DFT results

formula & symmetry & method & remark & result \\
\hline
Au$_2$AlBSe$_4$ & I$\bar{4}$ & DFT-PBEsol & doubtful: the gap is so narrow that the bands may be inverted & hole eff. mass (directional harmonic avg.) 0.121 mₑ \\
LiCu2VS4 & P-42m & DFT (LDA) & - & hole eff. mass (directional harmonic avg.) 0.790 mₑ; Hill shear modulus 14.53 GPa; Hill-averaged Young's modulus 37.94 GPa; C11 104.0 GPa; C12 19.15 GPa; C13 7.64 GPa \\
Ir$_2$As$_2$TeSe & P2$_1$ & TPSS & - & hole eff. mass (directional harmonic avg.) 0.381 mₑ \\
Ag$_3$AsS$_2$Te$_2$ & C2 & DFT-r2SCAN & doubtful & hole eff. mass (directional harmonic avg.) 0.264 mₑ \\
Mg$_2$GeSiAs$_4$ & I$\bar{4}$ & DFT-r2SCAN & - & hole eff. mass (directional harmonic avg.) 0.250 mₑ \\
Al$_4$C$_2$SSe & I$\bar{4}$ & TM & - & hole eff. mass (directional harmonic avg.) 0.461 mₑ \\
Ba$_2$Mg$_2$TeSe$_3$ & Pm & DFT-r2SCAN & doubtful & hole eff. mass (directional harmonic avg.) 0.393 mₑ \\
Li2MgCdBiSb & Pmm2 & mTASK & - & hole eff. mass (directional harmonic avg.) 0.207 mₑ \\
Sr$_3$PCl$_3$ & Pm$\bar{3}$m & DFT-r2SCAN & - & hole eff. mass (directional harmonic avg.) 0.461 mₑ \\
YSc$_4$InN$_6$ & Pmmm & LAK & - & hole eff. mass (directional harmonic avg.) 0.439 mₑ \\
BeMg$_2$ZnSeTe$_3$ & Amm2 & DFT-r2SCAN & - & hole eff. mass (directional harmonic avg.) 0.391 mₑ \\
MgCd$_5$S$_2$Te$_4$ & P3m1 & r2SCAN+D3(BJ)-ATM & - & hole eff. mass (directional harmonic avg.) 0.322 mₑ \\
SrGeTa$_2$O$_8$ & C2/m & mBEEF & doubtful & hole eff. mass (directional harmonic avg.) 2.163 mₑ \\
LiCuGa$_2$Se$_2$S$_2$ & C2 & DFT (LDA) & - & hole eff. mass (directional harmonic avg.) 0.423 mₑ; excess enthalpy over a mechanical mixture of I$\bar{4}$2m LiCuGa$_2$Se$_4$ and I$\bar{4}$2m LiCuGa$_2$S$_4$ 1.090 meV per atom \\
Bi$_4$Sb$_2$Se$_3$ & P$\bar{3}$m1 & TASK & - & hole eff. mass (directional harmonic avg.) 0.193 mₑ \\
Be$_2$Hg$_2$SeS$_3$ & Pm & DFT-r2SCAN & - & hole eff. mass (directional harmonic avg.) 0.433 mₑ; maximum zone-centre phonon frequency ω$_{max}$ of the modelled cell 572.7 1/cm \\
Sr2YFeO6 & Fm-3m & HSEsol & not the ground state; doubtful & hole eff. mass (directional harmonic avg.) 1.255 mₑ \\
B$_3$As$_2$N & Cmc2$_1$ & DFT-PBEsol & - & hole eff. mass (directional harmonic avg.) 0.417 mₑ; Hill shear modulus 168.8 GPa; Hill-averaged Young's modulus 389.4 GPa; maximum zone-centre phonon frequency ω$_{max}$ of the modelled cell 924.4 1/cm; excess enthalpy over a mechanical mixture of P63mc BN and P63mc BAs 322.2 meV per atom; Voigt-Reuss-Hill Poisson ratio ν$_{VRH}$ 0.153 \\
SrMg$_2$S$_3$ & P$\bar{3}$m1 & optB88-vdW & - & hole eff. mass (directional harmonic avg.) 0.494 mₑ \\
BiSbIn$_2$O$_6$ & R3 & DFT-r2SCAN & - & hole eff. mass (directional harmonic avg.) 2.946 mₑ; Hill shear modulus 29.45 GPa; Hill-averaged Young's modulus 73.78 GPa; maximum zone-centre phonon frequency ω$_{max}$ of the modelled cell 664.5 1/cm; Voigt-Reuss-Hill Poisson ratio ν$_{VRH}$ 0.253; v$_L$ (polycrystal) 3.510 km/s \\
RbKTl2Cl4 & P2/m & DFT-PBEsol & doubtful & hole eff. mass (directional harmonic avg.) 1.623 mₑ \\
Al$_4$PAsSb$_2$ & Amm2 & TM & - & hole eff. mass (directional harmonic avg.) 0.247 mₑ \\
Gd$_3$RbTl$_2$S$_6$ & C2/m & DFT-PBEsol & - & hole eff. mass (directional harmonic avg.) 0.462 mₑ; Hill shear modulus 27.60 GPa; Hill-averaged Young's modulus 69.44 GPa; maximum zone-centre phonon frequency ω$_{max}$ of the modelled cell 260.6 1/cm; maximum site-projected spin moment 6.922 μB; excess enthalpy over a mechanical mixture of R$\bar{3}$m GdTlS$_2$ and R$\bar{3}$m GdRbS$_2$ -2.625 meV per atom \\
SrMgO$_2$ & P4/nmm & DFT-PBEsol & doubtful & hole eff. mass (directional harmonic avg.) 1.430 mₑ \\
ZnAl$_2$Se$_2$S$_2$ & P2 & r2SCAN+D3(BJ) & doubtful & hole eff. mass (directional harmonic avg.) 0.849 mₑ \\
Li$_2$N$_3$Br & P4/mbm & mBEEF & doubtful & hole eff. mass (directional harmonic avg.) 0.995 mₑ \\
NaLiPdF$_6$ & P312 & DFT-r2SCAN & doubtful & hole eff. mass (directional harmonic avg.) 5.911 mₑ \\
BiGaO$_2$S & P4mm & rVV10 & - & hole eff. mass (directional harmonic avg.) 0.801 mₑ; Hill shear modulus 39.20 GPa; Hill-averaged Young's modulus 103.4 GPa; C11 158.4 GPa; C12 106.7 GPa \\
Na2AuCoO4 & Cm & DFT-r2SCAN & doubtful & hole eff. mass (directional harmonic avg.) 4.712 mₑ \\
Y$_2$Sc$_3$In$_2$N$_7$ & R3m & DFT-PBEsol & - & hole eff. mass (directional harmonic avg.) 0.441 mₑ; Hill shear modulus 113.5 GPa; Hill-averaged Young's modulus 283.6 GPa; C11 364.8 GPa; C12 110.5 GPa \\
CdSiF6 & Fm-3m & SCAN+rVV10 & doubtful & hole eff. mass (directional harmonic avg.) 3.933 mₑ \\
Cu$_2$CdSiSeTe$_3$ & Cm & BLYP & - & hole eff. mass (directional harmonic avg.) 0.140 mₑ \\